Simulation summary

[HSE] ZnNi₂Co (P4mm, #99): magnetic moment = 0.88 μB per atom
[r²SCAN+D3(BJ)-ATM] C₁₄H₂₀CuF₁₂N₂O₂ (P2/c, #13): magnetic moment = 0.02 μB per atom
[BEEF-vdW] In₂AgCoNi₂ (Amm2, #38): magnetic moment = 0.35 μB per atom
[GGA-PBEsol] InNi₆Mn (P4/mmm, #123): magnetic moment = 0.63 μB per atom